Task: estimate the DFT (LDA) result for Y2ZnIn (110) [No. 123] (5.1 Å slab).
Answer: workfunction 3.68 eV

Q: What does r2SCAN+D3(BJ)+SOC give for V6PtIn [No. 200]?
A: The DOS within ~0.4 eV of EF is 1.141 states/eV per atom.